In₄PdSc₅ [#123] by r2SCAN → total magnetic moment per atom 0.0 μ_B/atom
Sr₂CoB₂O₆ [#12] by r2SCAN+U → mean Co spin magnetic moment including the spin polarization it induces 3 μ_B
L21 AlMnCo₂ by r2SCAN with spin–orbit coupling → Co orbital moment for magnetization along the a axis 0.009 μ_B, Mn orbital moment for magnetization along the a axis 0.013 μ_B
TlHCl2 [I4/mcm] by HSE06 → calculated band-gap energy 3.5 eV
Bi₃Sb₂ [#8] by r2SCAN+rVV10 → 46 component of the elastic stiffness tensor in Voigt notation -13.7 GPa
Na3Tl2TaSe6 [C2/m] by r2SCAN+rVV10 → CIELAB lightness L* 59, color coordinate a* 2, b* 6, C* 6
BiBaBSe₄ [#11] by r2SCAN+rVV10 → Ba 5p orbital occupancy per atom 6.0, barium 5p band centre (filled states only, valence band top at zero) -12.85 eV, Bi 6s orbital occupancy per atom 2.0, bismuth 6s band centre (filled states only, valence band top at zero) -10.24 eV, Bi 6p orbital occupancy per atom 2.2, B 2p orbital occupancy per atom 2.3
TaS2BrCl [P-1] by r2SCAN+rVV10 → me* at 13° from b 0.81 m₀, effective mass mn* for electrons 21° away from [10−1] 4.2 m₀, effective mass mn* for electrons 18° away from [1−11] 4.7 m₀
Hg2ZnO3 [Cmc21] by r2SCAN → mean Bader charge on mercury atoms 0.95 e, mean Bader charge on zinc atoms 1.31 e, mean Bader charge on oxygen atoms -1.07 e
ordered Ag₃Ga₀.₅Al₀.₅ [#123] by r2SCAN → mean Bader charge on silver atoms -0.21 e, mean Bader charge on gallium atoms 0.25 e, mean Bader charge on aluminum atoms 1.02 e
C₂H₇BaO₈P [#14] by r2SCAN+rVV10 shifted to the HSE06 gap → direct absorption edge (α = 1 μm⁻¹) 6.90 eV, calculated absorption onset energy minus bandgap 0.10 eV, direct absorption edge (α = 10 μm⁻¹) 6.92 eV, direct optical absorption coefficient α at λ = 589 nm 0.00 per μm, ideal solar cell efficiency for a 0.5 μm thick absorber with direct absorption only 0.0 %
TiBiO₃Cl [#12] by r2SCAN with spin–orbit coupling → SOC-corrected r2SCAN band gap 2.67 eV
Sc13Al2 [P-1] by r2SCAN → electron population outside the atomic regions per formula unit 1.02
Ba₃S₅H₄ [#164] by r2SCAN+rVV10 → V/N 26 Å3/atom
NbCrMnTe₄ [#8] by r2SCAN → Mn 3d orbital occupancy per atom 5.5, normalized first moment of the occupied Mn 3d projected density of states about EF -3.63 eV, Cr 3d orbital occupancy per atom 4.9, normalized first moment of the occupied Cr 3d projected density of states about EF -2.51 eV, Nb 4d orbital occupancy per atom 4.3, normalized first moment of the occupied Nb 4d projected density of states about EF -2.42 eV
AcBe₂CsF₈ [#148] by r2SCAN → formation energy -3.7 eV per atom
MnTa₃P₆O₂₄ [#1] by r2SCAN+U → 44 component of the elastic stiffness tensor in Voigt notation 22.2 GPa, 55 component of the elastic stiffness tensor in Voigt notation 52.7 GPa, 66 component of the elastic stiffness tensor in Voigt notation 45.3 GPa, 14 component of the elastic stiffness tensor in Voigt notation -4.6 GPa, 15 component of the elastic stiffness tensor in Voigt notation -4.9 GPa, 16 component of the elastic stiffness tensor in Voigt notation -7.8 GPa
U₂CoO₆ [#150] by r2SCAN+U shifted to the HSE06 gap → refractive index in the long-wavelength limit 2.18, high-frequency dielectric constant 4.74, n at 589 nm 2.25, optical anisotropy Δn in the long-wavelength limit 0.002, refractive-index anisotropy at 589 nm 0.000, Abbe number 23
Rh₄Mn₁₂N [#10] by r2SCAN → Mn 3d projected DOS at the Fermi level (states/eV per Mn atom) 0.34, Rh 4d projected DOS at the Fermi level (states/eV per Rh atom) 0.28, N 2p projected DOS at the Fermi level (states/eV per N atom) 0.11
KCdIn6 [P4/mmm] by r2SCAN → mean Bader charge on potassium atoms 0.78 e, mean Bader charge on cadmium atoms -0.21 e, mean Bader charge on indium atoms -0.09 e
SrNi2Ge [P63/mmc] by r2SCAN → Bader volume averaged over Sr sites 20.3 Å^3, Bader volume averaged over Ni sites 17.0 Å^3, Bader volume averaged over Ge sites 21.8 Å^3
MnTl₃O₆ [#148] by r2SCAN → V/N 14 Å3/atom
CdLiKS₂ [#156] by r2SCAN shifted to the HSE06 gap → refractive index at 589 nm (E ⊥ c) 2.14, real part of the refractive index for E ∥ c at 589 nm 2.16
RbCrMo2O8 [P-3] by r2SCAN+U → minimum Mo–O interatomic distance 1.72 Å, minimum Cr–O interatomic distance 1.96 Å, minimum Rb–O interatomic distance 3.08 Å